Computed values

HSE06 gives Sc substituting for Sr (site 2 of 3) in Sr3Mn2FeO9 [P3m1] (1 in 9) (remark: doubtful: it includes the strain energy of another functional's geometry) a substitution energy E_sub of -2.57 eV. r2SCAN predicts that a (11-20) slab of KRhSe2 [R-3m] (7.7 Å thick layer) has an EA of 3.28 eV. HSE06+D3(BJ) gives a sheet of Ac2SiBr2 [P-3m1] (2 layers) a theoretical minimum direct energy gap of 0.914 eV. LDA predicts that S at the P position in Ga4PAs3 [P-4m2] (1 in every 4 substituted) (remark: doubtful: it includes the strain energy of another functional's geometry) has a substitution energy E_sub of 0.16 eV. r2SCAN gives BaLaAu2Sn2 [P-3m1] a density of states within about 0.2 eV of the Fermi energy of 0.574 states/eV per atom. r2SCAN+rVV10 predicts that Ga at the Co position (site 1 of 2) in Co3Se4O10Cl2 [C2/m] (1 in every 6 substituted) has a total spin moment ms of the cell of 14 μ_B and a highest spin moment of any atom of 2.589 μ_B. HSE12 gives the (010) surface of Hf3Ti2C2N3 [Imm2] (4.5 Å film) (remark: doubtful: it includes the strain energy of another functional's geometry) an E_surf of 1.76 J m⁻². PBEsol gives Mn4LiCo7Si4 [Fd-3m] (far configuration) a density of states within about 0.4 eV of the Fermi energy of 0.390 states/eV per atom, a spin polarization around the Fermi energy of 61.43 %, a total spin moment ms of the cell of 36 μ_B and a highest spin moment of any atom of 3.007 μ_B. vdW-DF2 gives Ti at the Hf position (site 2 of 2) in Hf3Ta2NbC6 [P-3m1] (1 in every 9 substituted) a substitution energy E_sub of 0.30 eV. r2SCAN+D3(BJ)-ATM predicts that O at the S position (site 1 of 2) in Ag2HgSnS3Se [Cm] (1 in every 12 substituted) (remark: doubtful: it includes the strain energy of another functional's geometry) has a substitution energy E_sub of -0.42 eV. MS-B86bl predicts that Zr4IrPt7Ag4 [C2] (far configuration) (remark: doubtful: it includes the strain energy of another functional's geometry) has an energy of the pair relative to the two isolated defects of 0.052 eV. rVV10 predicts that a sheet of HPbOI [C2/m] (number of layers: 3) has a cleavage energy of 0.54 J m⁻². HSEsol predicts that the (110) surface of CrMnAl2 [P4mm] (4.1 Å film) has a density of states within about 0.2 eV of the Fermi energy of 0.387 states/eV per atom, a spin polarization around the Fermi energy of -2.77 % and a highest spin moment of any atom of 3.954 μ_B. PBEsol predicts that MgScZr2 [P4mm] has a bulk modulus B of 68 GPa. PBEsol+DMFT gives Ag at the Mn position in B2 MnPd [Pm-3m] (Ag doping level: 25%) (remark: not the ground state) a long-time d-shell moment in the paramagnet (maximum over sites) of 4.059 μ_B and a largest instantaneous d-shell moment m_inst of 4.129 μ_B. r2SCAN+D3(BJ)+SOC gives Zn at the Ga position (site 2 of 5) in InGa5N5As [Cm] (1 in every 15 substituted) a density of states within about 0.4 eV of the Fermi energy of 0.028 states/eV per atom. HSE06 gives a (1 0 0) slab of SrPdSb [I4_1md] (6.7 Å thick layer) (remark: doubtful: it includes the strain energy of another functional's geometry) an E_surf of 0.94 J m⁻². PBEsol gives a neutral Cd vacancy in Cs2CaCd2S4 [C2/m] (36-atom cell, from the pure elements) (remark: doubtful: it relaxed to a cell whose proportions differ from the given one's by over 8%) an energy of formation of 3.47 eV. PBEsol predicts that a (10-11) slab of CsSrBr3 (cesium strontium bromide) [R-3] (13.4 Å thick layer) has an E_vac − E_VBM of 6.00 eV. HSE06 gives a neutral missing La atom (next to 2 P, 3 S and 1 Si) in La6SiP2S3 [C2/m] (periodic cell with 36 atoms) (remark: doubtful) a density of states within about 0.4 eV of the Fermi energy of 0.196 states/eV per atom. PBEsol predicts that the (001) surface of Sc2Se3 [Fddd] (22.8 Å film) has an EA of 4.53 eV. PBEsol predicts that a neutral missing Al atom (site 1 of 2) in TiRu4Al3 [I4/mmm] (periodic cell with 32 atoms) has a density of states within about 0.4 eV of the Fermi energy of 0.799 states/eV per atom. TASK predicts that a (1 1 0) slab of Ta2NbMo3 [P4/mmm] (9.0 Å thick layer) has a density of states within about 0.2 eV of the Fermi energy of 0.764 states/eV per atom. SevenNet-0+D3(BJ) (machine-learned potential) gives a sheet of BaSbSe2F [P2_1/c] (1-layer) a cleavage energy of 0.48 J m⁻².